Simulation summary

Q: What does r²SCAN give for Ge₄In₂Sr₃ [#12]?
A: The second-order elastic constant C46 is 2.6 GPa.

Task: estimate the r²SCAN result for InTi4S8 [F-43m].
Answer: centre of gravity of the occupied S 3p states with respect to the Fermi energy -3.67 eV

Q: What does r2SCAN+rVV10 give for NiSTe [#156]?
A: The Ni 3d partial density of states at the Fermi level per eV per Ni atom is 0.44, the Te 5s partial density of states at the Fermi level per eV per Te atom is 0.018, the Te 5p partial density of states at the Fermi level per eV per Te atom is 0.39 and the S 3p partial density of states at the Fermi level per eV per S atom is 0.25.

Q: What does r2SCAN+rVV10 give for AgBr₅CdRb₂ [#36]?
A: The electron effective mass along a is 0.33 m0, the electron effective mass along [010] is 0.41 m0 and the effective electron mass in the c direction is 0.44 m0.

Q: What does r²SCAN give for Cu₈Mg₃Y [#160]?
A: The second-order elastic constant C11 is 159 GPa, the second-order elastic constant C12 is 80.1 GPa, the second-order elastic constant C13 is 69.3 GPa, the second-order elastic constant C33 is 161 GPa, the second-order elastic constant C44 is 34.2 GPa and the second-order elastic constant C14 is -10.7 GPa.

Q: What does r²SCAN give for Ag₃Au₄Ge [#139]?
A: The mean Bader effective charge QB of Ag is 0.22 e, the mean Bader effective charge QB of Au is -0.26 e and the mean Bader effective charge QB of Ge is 0.38 e.

Task: estimate the r²SCAN result for Au₃Pt [#166].
Answer: Pt 5d electron count per atom (filled states) 9.1, centre of gravity of the occupied Pt 5d states with respect to the Fermi energy -2.72 eV, Au 5d electron count per atom (filled states) 9.7 and centre of gravity of the occupied Au 5d states with respect to the Fermi energy -4.31 eV

Task: estimate the r²SCAN result for AuCa₂Zn₆ [#164].
Answer: mean Bader effective charge QB of Ca 1.37 e, mean Bader effective charge QB of Au -1.35 e and mean Bader effective charge QB of Zn -0.23 e

Q: What does r2SCAN+U give for Cs2Mn3PuF12 [C2/m]?
A: The plutonium site moment is 4.16 Bohr magnetons.

Task: estimate the r2SCAN+rVV10 result for C₃₂H₃₆Br₂N₄ [#2].
Answer: mean Bader atomic volume of carbon 9.2 Å3, mean Bader atomic volume of hydrogen 6.5 Å3, mean Bader atomic volume of nitrogen 14.1 Å3 and mean Bader atomic volume of bromine 33.9 Å3

Q: What does r²SCAN give for Hf2Rh3Zn [P-3m1]?
A: The bare plasma frequency ωpl is 3.73 eV, the rms band velocity at the Fermi level is 3.55 ×10⁵ m/s, the ρ·λ is 13.7 ×10⁻¹⁶ Ω m², the ωp,min is 3.71 eV, the ħω_p (max) is 3.74 eV and the product of bulk resistivity and mean free path (ρ0λ) along the optimal axis is 13.7 ×10⁻¹⁶ Ω m².

Task: estimate the r2SCAN+rVV10 result for SrGdAgTe2Se [Cmcm].
Answer: absolute value of the spin moment μS at the Gd site (SOC included) 6.98 Bohr magnetons